Computed values

With rev-vdW-DF2, we obtain for CHCHCHCHCH* dissociation into CHCHCH* and C₂H₂* on the Co/Si-terminated CoSi₂(110) surface a TS bond distance of the cleaving C–C bond of 1.91 angstrom, a modulus of the imaginary harmonic frequency of the transition structure on a rigid slab of 289 cm^-1, a total net Bader charge of the adsorbed species in the TS geometry of -2.54 e and a zero-point energy contribution to the forward activation barrier of -0.09 eV.